Computed values

Cd3In2GaP3Se3 (space group #8) (-0.8% biaxial strain in the (010) plane) was studied in PET-OMat-S (machine-learned potential), where its frequency of the lowest Γ-point optical mode (negative values denote imaginary frequencies) equals 42.73 cm^-1. Within LAK, W3Ru (space group Pm-3n) is found to have a computed band gap of 0.0 eV. Ag2In (space group #63) (+1.5% biaxial strain in the (001) plane) was studied in DFT-PBEsol (remark: doubtful: the k-mesh, or the interpolation on it, may be too coarse), where its frequency of the lowest Γ-point optical mode (negative values denote imaginary frequencies) equals 66.92 cm^-1. Within MACE-MPA-0 (machine-learned potential), V3Cu2 (space group #139) (at 4 GPa) is found to have a volume of 13 Å³ per atom.